Calculated properties

La,Nb co-doped antipolar orthorhombic Pbca HfO2 with 6.25% La and 6.25% Nb on the cation sites (-2% biaxial strain relative to the polar phase's (001) plane, lowest-energy orientation for this phase, one Hf28La2Nb2O64 SQS cell) was studied in DFT (PBEsol) (remark: not checked against measurements), where its total energy relative to the ferroelectric orthorhombic (Pca2_1) film equals -41.8 meV per formula unit.
Within DFT (PBEsol), ZrO2 + 6.25 at.% Er (cation basis), orthorhombic Pbca, antipolar, with 1.56% of O sites empty to balance the dopant charge (-2% biaxial strain relative to the polar phase's (111) plane, lowest-energy orientation for this phase, one Zr30Er2O63 SQS cell) (remark: not checked against measurements) is found to have a total energy relative to the ferroelectric orthorhombic (Pca2_1) film of -8.0 meV per formula unit.